Calculated properties

crystal & case & functional & remark & core-level Zr 3d5/2 binding-energy shift (relative to the substrate's own line) [eV] \\
\hline
bare, unpassivated ($\bar{1}$11) surface of the monoclinic polymorph of ZrO$_2$ & surface Zr atom (bonded to 6 O, and to O of the adsorbate; 1.3 Å below the adsorbate-free surface's top heavy atom) beside intact adsorbed EtCOOH, 0.75 nm⁻² coverage & HSE06 ΔSCF on r2SCAN+rVV10 geometries & its lab check passed, but had no case like this; at best metastable, as a reacted form is lower; a bond of the surface opens; less sure for a transition metal in a compound & 0.11 \\